Computed values

Ag₆GeO₄(SO₄) in #141, (112) slab, terminated by Ag over O by DFT-r2SCAN => surface energy 0.54 J/m²
Sr2NiUO6 in P21/c, (010) surface, ending in half a plane of O over half a plane of O and Sr by r2SCAN+U => surface energy 1.04 J/m²